Q: What does rVV10 give for Rh3Mn2Ge (No. 164) (P = 6 GPa)?
A: The electronic DOS in a window of about ±0.2 eV centered on the Fermi energy is 0.294 states/eV per atom, the spin polarization around the Fermi energy is 68.97 % and the largest single-site spin moment (m_max) is 3.585 μB.

Q: What does DFT-LDA give for TiTa2Mo5 (I4/mmm)?
A: The electronic DOS in a window of about ±0.2 eV centered on the Fermi energy is 0.767 states/eV per atom.

Q: What does r2SCAN meta-GGA give for Ni3Pt2Ru3Mn2 (No. 123) (remark: doubtful)?
A: The electronic DOS in a window of about ±0.2 eV centered on the Fermi energy is 0.748 states/eV per atom, the spin polarization around the Fermi energy is 14.60 %, the Voigt–Reuss–Hill shear modulus is 105.4 GPa, the VRH Young's modulus is 272.5 GPa, the C11 is 387.0 GPa and the C12 is 101.4 GPa.

Task: estimate the WC result for CdPt2Al (P4/mmm).
Answer: electronic DOS in a window of about ±0.2 eV centered on the Fermi energy 0.316 states/eV per atom and mean Fermi speed 7.642 10⁵ m/s

Task: estimate the OFR2 result for Rh3CaGe2 (No. 191) (-3% uniaxial deformation along [0001]) (remark: doubtful: the k-mesh, or the interpolation on it, may be too coarse).
Answer: electronic DOS in a window of about ±0.2 eV centered on the Fermi energy 0.311 states/eV per atom

Task: estimate the DFT (PBEsol) result for Al3AgTi (No. 156) (P = 5 GPa).
Answer: electronic DOS in a window of about ±0.2 eV centered on the Fermi energy 0.612 states/eV per atom

Q: What does DFT (PBEsol) give for AlPd2Pt (No. 69) (uniaxially strained by +2% along [100], zero transverse strain)?
A: The electronic DOS in a window of about ±0.2 eV centered on the Fermi energy is 0.555 states/eV per atom, the total energy per atom referenced to zero strain is 3.599 meV/atom and the tension-positive uniaxial stress is 4.113 GPa.

Q: What does r2SCAN meta-GGA give for HfTi3C4 (No. 65) (biaxially strained by -3% in the (001) plane, cell otherwise fixed)?
A: The electronic DOS in a window of about ±0.2 eV centered on the Fermi energy is 0.127 states/eV per atom and the average in-plane stress (tensile positive) is -21.96 GPa.